Calculated properties

amorphous InGaZnO4 (cooled at 270 K/ps), O atom (neighbours Ga at 1.99 Å (which has 5 O), In at 2.07 Å (5 O), In at 2.07 Å (4 O); 3.12 Å from the defect) at an O vacancy holding one H (charge +1; as H on metal; the missing O was bonded to 2 In, 1 Ga and 1 Zn; nearest metals In at 2.0 Å, Zn at 2.2 Å, In at 2.8 Å, Ga at 3.3 Å and Ga at 3.5 Å) by LAK ΔSCF on r2SCAN geometries (remark: not checked against measurements; a learned potential made the glass; includes a lasting rearrangement of the glass; without the cell's charged background, about 0.2 eV higher per unit of positive charge) -> O 1s chemical shift in binding energy, referenced to the average of all O sites in the defect-free film -0.08 eV